{"compound": "N on O's site in amorphous In-Ga-Zn oxide (In:Ga:Zn = 4:2:3)", "system": "at an O site originally bonded to Zn at 1.94 Å, In at 2.12 Å, In at 2.24 Å, In at 2.28 Å", "method": "HISS", "remark": "a learned potential made the glass; not checked against measurements, and a related check on crystals missed; a single hole may be bound too weakly; one site in one model", "effective correlation energy U [eV]": -0.22}
{"compound": "amorphous mixed oxide of indium, gallium and zinc in the atomic proportions 1:1:4", "system": "O atom (neighbours Zn at 2.00 Å (which has 4 O), Zn at 2.07 Å (4 O), In at 2.09 Å (5 O), In at 2.19 Å (6 O); 3.06 Å from the defect) at an O vacancy (charge +1; the missing O was bonded to 1 In, 1 Ga and 1 Zn; nearest metals In at 1.9 Å, Zn at 2.2 Å, Ga at 2.8 Å, Zn at 3.1 Å and Zn at 3.3 Å)", "method": "DFT (r2SCAN)", "remark": "a learned potential made the glass; it may ionize in a larger cell; this form is never the stable one in HSE06", "spin-up minus spin-down s-electron count in the atomic PAW sphere [electrons]": 0.007, "l = 1 projected spin population in the atom's PAW augmentation sphere [electrons]": 0.045}
{"compound": "wurtzite gallium nitride", "system": "barium substitutional on gallium", "method": "DFT (r2SCAN)", "QTAIM charge of the Ba atom with the defect in the 0 charge state [e]": 1.35, "QTAIM charge of the Ba atom with the defect in the -1 charge state [e]": 1.29}
{"compound": "boron nitride", "space_group": "F-43m, cubic", "system": "defect pair of a vacancy on the boron sublattice and an indium substitutional on boron, in the lowest form on its migration path", "method": "hybrid DFT (HSE06)", "remark": "a rival form or path lies close; not checked against measurements", "relaxation volume (charge state -3, electron reservoir at the VBM) [Å³]": 18.8, "relaxation volume at charge -3, Fermi level at the bottom of the conduction band [Å³]": 17.2}
{"compound": "bare Mo(110)", "system": "F atom (bonded to 3 Mo of the surface) of reacted CF2 (split into CF (on Mo) and F (on Mo)), coverage 0.89 per nm²", "method": "RPBE ΔSCF on r2SCAN+rVV10 geometries", "remark": "its lab check passed, but had no case like this; other products may be lower", "F 1s binding energy (referenced to the Fermi level, calibrated to one measured line) [eV]": 684.60}
{"compound": "gaseous AlH2(NEtMe)", "system": "name: (ethylmethylamido)dihydridoaluminium", "method": "B2GP-PLYP-D3(BJ)//ωB97X-D3(BJ)", "first vertical ionization energy [eV]": 8.45}
{"compound": "H-terminated Si0.5Ge0.5(100)-(2×1) with one H per dimer atom", "system": "etch step (*Si)2Ge(OH)2 + H2O(g) + H2O(g) → (*Si)Ge(OH)3 + *SiH + H2O(g) (H2O breaking the Ge-Si back bond, with a second H2O as the proton's relay; once the site has reacted with 1 H2O), at the Ge that starts bonded to O at 1.79, O at 1.81, Si at 2.40 and Si at 2.41 Å, whose 2.40 Å bond breaks, 1.22 nm² cell", "method": "r2SCAN+rVV10", "remark": "its k-points omit Γ, so the gap may be too wide; one random arrangement of the alloy", "vacuum-referenced highest occupied eigenvalue of the slab prior to the step [eV]": -5.09, "pre-reaction lowest unoccupied energy level of the slab with respect to vacuum [eV]": -3.40, "E_HOMO − E_vac of the slab (after the step, any gaseous product desorbed) [eV]": -5.00}
{"compound": "amorphous InGaZnO4 (cooled at 3 K/ps)", "system": "Ga atom (with a share of the trapped electrons; neighbours O at 1.86, 1.90 and 1.97 Å; nearest metal In at 2.72 Å; 3.58 Å from the defect) at interstitial H (charge -1; as a hydroxyl; nearest metals Ga at 2.6 Å, Ga at 2.6 Å, Zn at 3.1 Å, Zn at 3.1 Å and Zn at 3.2 Å)", "method": "DFT (r2SCAN)", "remark": "a learned potential made the glass; metals trap two of the electrons, and in HSE06 such forms are almost never as stable as charge +1; includes a lasting rearrangement of the glass", "change in s-orbital occupation in the atomic sphere relative to the same atom in the defect-free structure": 0.10}
{"compound": "diniobium nitride", "space_group": "P-31m, trigonal", "system": "tungsten hopping between interstitial positions", "method": "PBEsol on r2SCAN geometries", "remark": "not checked against measurements; a lower, disordered structure isn't counted; a lower path may be missing", "migration energy in the (001) plane [eV]": 1.13, "upper bound on the 3D migration barrier [eV]": 1.29, "solution energy at the highest saddle point, relative to bulk W [eV]": 8.82}
{"compound": "cubic calcium fluoride", "system": "nitrogen substitutional on fluorine", "method": "hybrid DFT (HSE06)", "remark": "a charge may not be stable; the carriers may be the host's own; the host's gap may be too narrow", "ε(3+/4+) − E_v [eV]": 0.23, "E_c − ε(3+/4+) [eV]": 9.21}
{"compound": "Zr2Al4C5", "space_group": "R-3m, rhombohedral", "system": "r2SCAN structure", "method": "r2SCAN+SOC + Boltzmann transport with a constant relaxation time", "remark": "the same calculation in r2SCAN missed its lab check on Hall coefficients for a constant mean free path; so anisotropic that a polycrystal's value can lie far from the mean", "low-field ordinary Hall constant at 295 K for a field applied along the a direction (positive if hole-like) [×10⁻¹⁰ m³/C]": 8.71, "low-field ordinary Hall coefficient R_H at 295 K for B ∥ c [×10⁻¹⁰ m³/C]": -8.90, "orientationally averaged weak-field ordinary Hall coefficient at 295 K [×10⁻¹⁰ m³/C]": 2.84}
{"compound": "molecular O2 at an interstitial site in a-Ga-Zn-O (Ga:Zn atomic ratio 1:1)", "system": "at a site beside a void where it rests at charge 0 as a triplet O2 molecule, with O bonded to no metal, and O bonded to Zn at 2.39 Å, Fermi level at the conduction band minimum, against O2 gas", "method": "DD-PBE0", "remark": "a learned potential made the glass; not checked against measurements, and a related check on crystals missed; without dispersion; one site in one model", "formation energy in charge state 0 [eV]": 0.68, "formation energy in charge state -1 [eV]": -1.05, "formation energy in charge state -2 [eV]": -2.09}
{"compound": "excess Na atom in non-crystalline Zr2Al2O7", "system": "charge +1, mean over cells", "method": "RPA on r2SCAN's orbitals", "remark": "not checked against measurements; a learned potential made the glass; from 1 of 2 cells", "ΔE_m relative to r2SCAN for migration 10 Å from the lowest site [eV]": 0.11}
{"compound": "a-Si3N4 surface bearing 4.3 NH2 groups and 4.3 NH groups per nm²", "system": "reaction iPrOH → OiPr* + H* (by O-H scission, opening one of the surface's Si-N bonds; iPrOH = isopropanol), 1.16 nm² cell, gas at 10 Pa", "method": "transition-state theory on r2SCAN+rVV10", "remark": "this method missed its lab check on sticking probabilities; its edge-sharing tetrahedra may be unusually reactive; one patch of a glass that a learned potential made; the product can fall back, so it assumes a further step that takes 1 s; the slab has a lower form", "log10 of the net turnover frequency in s⁻¹ at 150 °C, neglecting competing reactions": -6.3, "log10 of the net turnover frequency in s⁻¹ at 250 °C, neglecting competing reactions": -5.3, "log10 of the net turnover frequency in s⁻¹ at 350 °C, neglecting competing reactions": -4.9, "log10 of the net turnover frequency in s⁻¹ at 450 °C, neglecting competing reactions": -5.7}
{"compound": "perovskite SrTiO3 with 3 Ba for Sr in 4 formula units", "system": "lowest arrangement found, (001) film at +3% biaxial strain, space group Pmm2, pseudocubic axes a ≤ b", "method": "PBEsol on r2SCAN+rVV10 geometries", "remark": "not checked against measurements; for one orientation of the dopants", "mean Ba Born charge Z* parallel to a [e]": 2.83, "mean Born charge of barium in the b direction [e]": 2.83, "site-averaged BEC of Ba along c [e]": 2.70, "mean Sr Born charge Z* parallel to a [e]": 2.65, "mean Born charge of strontium in the b direction [e]": 2.65, "site-averaged BEC of Sr along c [e]": 2.56}
{"compound": "gaseous MoSCl3", "system": "name: trichlorosulfidomolybdenum", "method": "ωB97M-V//ωB97X-D3(BJ)", "Mo 4d character of the added electron's orbital in the geometry-optimised anion [%]": 62, "Cl 3p character of the added electron's orbital in the geometry-optimised anion [%]": 21, "S 3p character of the added electron's orbital in the geometry-optimised anion [%]": 13, "r_rms (added-electron orbital, anion at its optimized geometry) [Å]": 1.7}
{"compound": "reaction Ti(N(CH3)2)4* + H* → Ti(N(CH3)2)3* + HN(CH3)2* on Si-terminated C49-TiSi2(021) (axes a < c < b)", "method": "rev-vdW-DF2", "remark": "this method missed its lab check; the saddle is only one stage's, and another may be higher; DFT didn't follow the whole path", "reaction barrier referenced to the separately adsorbed reactants [eV]": 0.91}
{"compound": "amorphous In-Ga oxide (In:Ga = 1:2)", "system": "In atom (neighbours O at 2.04, 2.13, 2.14, 2.23 and 2.23 Å; nearest metal Ga at 2.95 Å; 4.39 Å from the defect) at an O vacancy (charge +1; the missing O was bonded to 1 In and 2 Ga; nearest metals Ga at 1.8 Å, Ga at 1.9 Å, In at 2.0 Å, Ga at 3.0 Å and Ga at 3.3 Å)", "method": "DFT (r2SCAN)", "remark": "a learned potential made the glass; this form is never the stable one in HSE06", "spin-up minus spin-down s-electron count in the atomic PAW sphere [electrons]": 0.006, "l = 1 projected spin population in the atom's PAW augmentation sphere [electrons]": 0.002, "l = 2 spin population in the atom's PAW augmentation sphere [electrons]": 0.000}
{"compound": "gas-phase ion-pair process e⁻ + BCl(NH2)2 → BCl(NH2)⁺ + NH2⁻ + e⁻", "method": "ωB97M-V//ωB97X-D3(BJ)", "remark": "not checked against measurements", "thermochemical threshold at 0 K [eV]": 11.60}
{"compound": "amorphous WO3 with 4.1 OH per nm² (a model of tungsten's native oxide)", "system": "reaction O-H* + MoCp2H2 → O-MoH(C5H5)2* + H2 (MoCp2H2 = bis(cyclopentadienyl)dihydridomolybdenum), 1.46 nm² cell, gas at 10 Pa", "method": "transition-state theory on rev-vdW-DF2//r2SCAN+rVV10", "remark": "this method missed its lab check on sticking probabilities; an upper limit; from a constrained structure, not a true saddle; its electronic state is in doubt; one patch of a glass that a learned potential made; with estimated vibrations", "log10 of the first-order rate constant for reaction of the adsorbed species, in s⁻¹, at 250 °C": -10.7}
{"compound": "slab model of the tetragonal ZrO2 (112) surface (P42/nmc, free-standing, 8 cation layers)", "system": "indexed on a 3.6 × 3.6 × 5.2 Å cell, with 1 × (O replaced by NH) on each face per 37 Å² cell", "method": "PBEsol on r2SCAN+rVV10 geometries", "remark": "not checked against measurements; it may have no barrier to the lower form; sensitive to the arrangement of H; only metastable", "size of the vacuum-level shift from one face to the other [eV]": 0.01}
{"compound": "monoclinic hafnium oxide", "system": "silicon substitutional on hafnium, charge -2, no free-carrier scattering, 1e20 defects/cm³, averaged over directions", "method": "HSE06 (partly with r2SCAN force constants) + T-matrix and Boltzmann transport", "remark": "the same calculation in r2SCAN missed its lab check on dopants that give free carriers; the defect's scattering is probably a little low; the host's anharmonic force constants fit less well than usual", "lattice contribution to the thermal conductivity at 200 K [W/m-K]": 15.6, "lattice contribution to the thermal conductivity at 400 K [W/m-K]": 8.25, "lattice contribution to the thermal conductivity at 600 K [W/m-K]": 5.80}
{"compound": "Pd15P2", "space_group": "R-3, rhombohedral", "system": "r2SCAN structure", "method": "DFT-PBEsol", "v_F (Fermi-surface average) [×10⁵ m/s]": 3.84}
{"compound": "AlN(0001) with every outermost Al atom capped by NH2 or NH3 in a 3:1 ratio, after MoOCl4 reacts at N-H* to give N-MoOCl3* and HCl", "system": "reaction MoOCl3* + H2 → MoHCl3(OH)*, 1.00 nm² cell", "method": "r2SCAN+rVV10", "remark": "the polar slab has an unscreened field; the precursor's own reaction is doubtful; the reference surface relaxed to a lower form", "d_TS(H–O) of the bond formed in the reaction [Å]": 1.11, "d_TS(Mo–H) of the bond formed in the reaction [Å]": 1.93, "H-H distance at the transition state, for a bond that the reaction breaks [Å]": 1.24, "lower bound on the imaginary frequency of the transition state [cm⁻¹]": 1205}